Calculated properties

| Compound | Space group | Theory | Result |
|---|---|---|---|
| BaSrGa2Ge2 | P63/mmc | r2SCAN | interband ε2 (3 eV) 14; interband ε2 (5 eV) 6.6 |
| RbFe$_{2}$Se$_{3}$ | Cmcm | r2SCAN | mean spins with what they induce (Fe) 3.75 μB |